First-principles data

Calculations on a sheet of ScGe2SbS5 (P3m1) (1 layer) with r2SCAN+rVV10 (remark: doubtful) yield an electron affinity χ of 5.59 eV.